Simulation summary

| Compound | Functional | Remark | Work of separation (WoS) [J/m²] |
|---|---|---|---|
| P63/mmc Pt2Si3(0001) on Fm-3m HgF2(111) | r2SCAN+rVV10 | this method failed a lab check: work of separation | 2.33 |